First-principles data

compound, symmetry, system, functional, remark, result
a-Ga-Zn-O (cation ratio Ga:Zn = 1:5), -, "Zn atom (bonded to 5 O; 3.84 Å from the defect) at an O vacancy (charge +2; the missing O was bonded to 1 Ga and 3 Zn; nearest metals Zn at 1.8 Å, Zn at 2.1 Å, Zn at 2.3 Å, Ga at 2.5 Å and Zn at 3.2 Å)", DFT-r2SCAN, such values missed their lab check; a learned potential made the glass, ⁶⁷Zn quadrupolar coupling constant C_Q 12.0 MHz; η_Q 0.74
substitutional Pb on the Se site in freestanding 2H-MoSe2 monolayer, -, -, rev-vdW-DF2, such values missed their lab check, (+1/0) thermodynamic transition level above the valence band edge 0.16 eV; (+1/0) thermodynamic transition level below the conduction band edge 1.33 eV; vacuum-aligned ε(+1/0) -5.37 eV; (0/-1) thermodynamic transition level above the valence band edge 1.09 eV; (0/-1) thermodynamic transition level below the conduction band edge 0.41 eV; vacuum-aligned ε(0/-1) -4.45 eV
SiF4* → SiF3* + F* on Ir(100), -, -, rev-vdW-DF2, this method missed its lab check, activation barrier relative to the adsorbed reactant 0.85 eV; saddle-point energy with respect to the gaseous reactant 0.64 eV
reaction AlH(iPr-amd)* → Al(iPr-amd)* + H* on Al/Cu-terminated θ-CuAl2(101), -, "iPr-amd: N,N'-diisopropylacetamidinate", RPBE//rev-vdW-DF2, -, activation barrier relative to the adsorbed reactant 0.38 eV
C, Fd-3m, "Sc on C's site, charge 0, spin 1/2, about Cs symmetry, nucleus: C with 4 C at 1.51 to 1.55 Å, 2.2 Å from the atom with the most spin, mean of 2 alike", DFT-HSE06, -, smallest-magnitude principal value of the ¹³C hyperfine tensor 9.83 MHz; intermediate-magnitude principal value of the ¹³C hyperfine tensor 10.0 MHz; ¹³C hyperfine principal value A_zz (largest in magnitude) 16.6 MHz; part of the ¹³C hyperfine constant a_iso due to core-electron spin polarization -1.70 MHz
m-ZrO2, -, "Si at the Zr position next to Ti at the Zr position (Si_Zr–Ti_Zr), charge 0, atom: Si with 4 O at 1.64 to 1.71 Å and 1 Ti at 2.87 Å, part of the defect", r2SCAN ΔSCF, such values missed their lab check; the frozen core may make Si's shifts 10 to 20% too large, Si 2p core-level binding energy shift relative to substitutional Si on the Zr site in charge state 0 -0.09 eV; initial-state Si 2p binding-energy shift with respect to the Si_Zr defect with charge 0 -0.07 eV; core-hole screening contribution to the Si 2p binding-energy shift with respect to substitutional Si_Zr with charge 0 -0.02 eV
a single Mn adatom on Au(111) under 1.5% of biaxial tension, -, -, transition-state theory on PBEsol with r2SCAN+rVV10's prefactor, "not checked against measurements; the prefactor is assumed, and may be tenfold off", per-path rate constant for adatom exchange with a surface atom at 25 °C 210 s⁻¹; per-path rate constant for adatom exchange with a surface atom at 100 °C 23000 s⁻¹; per-path rate constant for adatom exchange with a surface atom at 250 °C 4.7e+06 s⁻¹; per-path rate constant for adatom exchange with a surface atom at 400 °C 9e+07 s⁻¹
individual Hf atom on the (10-10) surface of Ru, -, -, r2SCAN+rVV10, this method missed its lab check on metal adatoms; the slab's magnetism may be an artefact, adatom binding energy relative to the free atom (negative = bound) -7.789 eV
bare Rh(111), -, "ordered monolayer of the carboxylic acid C12H22O2 (R-COOH → RCOO* + ½ H2, R = undec-10-enyl)", rev-vdW-DF2, this kind of calculation missed its lab check, "packing density with the lowest energy per molecule among 4.02, 4.6 and 5.36 4.60 molecules/nm²"
hydrogen interstitial close to the amorphous HfO2/amorphous Al2O3 interface, -, "2.7 Å into the amorphous HfO2 from interface 1, bonded to 1 O at charge +1, bonded to 2 Hf at charge -1", HISS, "one site in one model; a metastable level in HSE06; the H stays a proton, with its electrons on the stack's own atoms; the same calculation in HSE06 missed its lab check", thermodynamic transition level ε(0/-1) relative to the valence band maximum of amorphous HfO2 2.71 eV
Mo in place of one Si atom in the top plane of the Ni/Si-terminated NiSi(010) surface, -, axes b < a < c, RPBE on rescaled rev-vdW-DF2 geometries, the same calculation in rev-vdW-DF2 missed its lab check on pure metals, substitutional energy of Mo at the Si site (μ_Mo and μ_Si from the pure solids) 2.21 eV; ΔE_seg (this site minus the equivalent site at 5.0 Å depth) -0.59 eV
cubic InAl3As4, P-43m, "Na interstitial (Na_i), an ordered alloy, in the growth that favours it most, with chemical potentials relative to the elements of -0.7 eV for Na", r2SCAN with HSE06 band edges + a hydrogenic model with r2SCAN's band mass, a lower state may be missing; not checked against measurements, charge-state 0 formation energy (E_F at the VB maximum) 2.30 eV
wurtzite Al0.75Sc0.25N co-doped with Zn (4.17% of cation sites) and Zr (4.17% of cation sites), -, "stress-free, one quasi-random Al32Sc12Zr2Zn2N48 cell", HSE06 on r2SCAN+rVV10 geometries, this method missed its lab check, calculated band-gap energy (counting any defect levels) 3.92 eV
"SiHCl3 on PtSi(011) (axes b < a < c), Si termination, precovered with 6.3 Cl per nm²", -, 1.58 nm² cell, optB88-vdW//rev-vdW-DF2, the same calculation in rev-vdW-DF2 missed its lab check on clean surfaces, energy of adsorption (negative = exothermic) -0.45 eV; change in E_ads with respect to the pristine surface (positive = less strongly bound) 0.04 eV
hydrogen interstitial close to the amorphous Al2O3/amorphous SiO2 interface, -, "0.7 Å into the amorphous SiO2 from interface 1, bonded to 1 O at charge +1, bonded to 2 Al at charge -1", HISS, one site in one model; its depth differs with its charge; the same calculation in HSE06 missed its lab check, thermodynamic transition level ε(+1/-1) relative to the valence band maximum of amorphous Al2O3 4.39 eV
half-reaction [TiOCl2(H2O)3](aq) + H⁺(aq) + e⁻ ⇌ [TiCl2(OH)(H2O)3](aq), -, -, ωB97M-V/SMD//B3LYP-D4 with 12 explicit outer waters, the method's mean absolute error on like measurements is 0.19 V, E⁰ vs. standard hydrogen electrode 0.29 V
gaseous Ni(CO)(N2), -, name: carbonyl(dinitrogen)nickel, G0W0@ωB97X-D3(BJ)//ωB97X-D3(BJ), not checked against measurements, "binding energy of occupied level 7 counted down from the HOMO, degenerate levels counted once 17.1 eV; binding energy of occupied level 8 counted down from the HOMO, degenerate levels counted once 18.9 eV; binding energy of occupied level 9 counted down from the HOMO, degenerate levels counted once 20.4 eV; binding energy of occupied level 10 counted down from the HOMO, degenerate levels counted once 34.7 eV; binding energy of occupied level 11 counted down from the HOMO, degenerate levels counted once 35.3 eV"
bare β-Si3N4 (0001) surface, -, "C atom (bonded to H and 2 C, and to Si of the surface) of intact adsorbed RuCp2, coverage 0.67 per nm²", r2SCAN ΔSCF on r2SCAN+rVV10 geometries, "its lab check passed, but had no case like this; the surface is metastable, as it has a lower form; partly dissociated, with a bond stretched by over 18%", "E_B(C 1s) (adsorbate-free surface E_vac = 0, calibrated to one experimental line) 289.58 eV"
"hydroxylated anatase TiO2(001), with 4.7 terminal OH per nm²", -, "O atom (in C2H7O3Ti; bonded to C and Ti, and to Ti of the surface) of the adsorbed product of the step O-Ti(OMe)3* + H2O → O-Ti(OH)(OMe)2* + MeOH (earlier: Ti(OMe)4 monomer binds at O-H and loses OMe as MeOH), coverage 0.78 per nm²", r2SCAN ΔSCF on r2SCAN+rVV10 geometries, not checked against measurements; the real surface's full reconstruction is left out; the product may have lower forms, core-level O 1s binding-energy shift (relative to O bonded to C and Ti in gaseous Ti(OMe)4) 0.34 eV; initial-state part of the O 1s shift (relative to O bonded to C and Ti in gaseous Ti(OMe)4) 1.69 eV; final-state (screening) part of the O 1s shift (relative to O bonded to C and Ti in gaseous Ti(OMe)4) -1.35 eV
monoclinic HfO2, P21/c, "hafnium–oxygen divacancy (V_Hf–V_O), on the O site with 3 Hf neighbours at a mean 2.08 Å, net spin 1 μB at charge -1 and 0 μB at charge -2", DD-r2SCAN, "one charge is never the lowest (negative U); the carrier changes its orbital on the way; the host also self-traps holes; such barriers missed their lab check, and real ones can be far lower", Marcus barrier height for hole trapping at the defect with charge -2 0.03 eV
Si, -, "substitutional Cl (Cl_Si), charge 0, spin 1/2, about C1 symmetry, nucleus: Si with 3 Si at 2.30 to 2.31 Å, 4.35 Å from the atom with the most spin", DFT-HSE06, "may be spin-contaminated; rough, as it's sensitive to the k-mesh; the isotropic part lacks core polarization", A_iso(²⁹Si) -176 MHz; A_dip(²⁹Si) (A∥ = A_iso + 2A_dip) -52.8 MHz
MgO, -, "Rh at the Mg position (Rh_Mg), net spin 1 μB at charge 0 and 2 μB at charge -1", DFT-r2SCAN, such values missed their lab check, "Franck–Condon energy E_FC in final charge state 0, from the ground-state geometry of initial charge state -1 1.42 eV; Huang-Rhys parameter for charge state 0, from the relaxed geometry of charge state -1 21; effective phonon energy at charge 0, 0/-1 configuration coordinate 63 meV; Franck–Condon energy E_FC in final charge state -1, from the ground-state geometry of initial charge state 0 1.55 eV; Huang-Rhys parameter for charge state -1, from the relaxed geometry of charge state 0 23; effective phonon energy at charge -1, 0/-1 configuration coordinate 63 meV"
"bare CoSi2(111), ending in a Si-Co-Si trilayer", -, "N atom (bonded to 2 C and Hf, and to Si of the surface; one of 3 alike) of intact adsorbed HfCp(NMe2)3, coverage 0.91 per nm²", r2SCAN on r2SCAN+rVV10 geometries, "partly dissociated, with a bond stretched by over 18%", max–min spread in initial-state N 1s chemical shifts among like atoms 0.07 eV
GaN, -, "Al at the Ga position next to Zn at the Ga position (Al_Ga–Zn_Ga), charge 0, spin 1/2, about C1 symmetry, nucleus: N with 3 Ga at 1.95 Å and 1 Zn at 2.24 Å, with the most spin", DFT-HSE06, -, ¹⁴N A-tensor eigenvalue of smallest magnitude -5.31 MHz; intermediate-magnitude principal value of the ¹⁴N hyperfine tensor -5.33 MHz; principal ¹⁴N hyperfine coupling constant of largest magnitude 78.9 MHz; core contribution to A_iso(¹⁴N) -28.7 MHz